With HSE06, we obtain for the point defect Au_{i} in aluminum nitride (charge +1) a distance from Au to N (the nearest N) of 1.95 Å, a distance from Au to N (the 2nd nearest N) of 2.07 Å, a distance from Au to Al (the nearest Al) of 2.23 Å and a distance from Au to Al (the 2nd nearest Al) of 2.36 Å.